Simulation summary

At the DFT (LDA) level, Na₂PtC₆N₆ in P3̄1m (remark: doubtful: it includes the strain energy of another functional's geometry) shows a ΔEf of 0.09 eV atom⁻¹.
At the DFT (LDA) level, the barium nickel fluoride Ba₂NiF₆ in P3̄m1 shows a largest atomic spin magnetic moment of 1.640 μ_B. In experiments on Ba2NiF6 (tetragonal, I4/mmm), the ordered moment is 1.9 μB (for Ni, 4.2 K).
At the DFT (LDA) level, the lead cadmium telluride Pb₂CdTe₃ in P3̄m1 shows a calculated energy gap between occupied and unoccupied states of 0.000 eV.
According to DFT-PBEsol, SrSn2Te3 in Pmc21 has a hole conductivity effective mass (directional harmonic mean) of 0.357 m_0, a GH of 18.16 GPa, an aggregate Young's modulus Y (VRH) of 46.24 GPa, a Poisson's ratio (Hill) of 0.273 and an aggregate compressional wave velocity VP of 3.105 km s⁻¹.
At the optB88-vdW level, a (100)-oriented surface of zirconium platinum germanide Zr₂PtGe₂ in P4/mbm (film thickness 6.5 Å) shows a CBM depth below vacuum of 3.69 eV.
At the SOGGA11 level, a neutral H interstitial in KCdSbCl6 in P312 (27-atom cell, from the pure elements) (remark: doubtful: it includes the strain energy of another functional's geometry) shows a defect formation enthalpy ΔHf of 2.45 eV.
According to hybrid DFT (HSE06), intermetallic Mo₂Mn₂VCo in C2/m has a bulk modulus K of 290 GPa.
According to DFT-PBEsol, the Cs_Ba defect in barium phosphide Ba₂P in Cmce (1 of 16 replaced) has a substitutional energy of 1.01 eV.
At the HISS+SOC level, a (001)-oriented slab of Sr₂NF (thickness ~13 Å, H replacing the outermost F atoms) shows a calculated E_gap of 2.17 eV.
At the DFT (r2SCAN) level, the magnesium mercury zinc sulfide Mg₂HgZnS₄ in I4̄2m shows a mean atomic volume of 22.6 Å3/atom.
According to PET-OMat-S (machine-learned potential), a (100)-oriented surface of strontium magnesium platinum silicide SrMg₂PtSi in I4mm (film thickness 11.0 Å) has a surface energy per unit area of 0.91 J/m^2.
According to SG4, the As_Cu (q = 0) defect in CuIn₃As₂Se₂ in P4̄m2 (32-atom supercell, referenced to the pure elements) has a defect formation enthalpy ΔHf of 2.50 eV.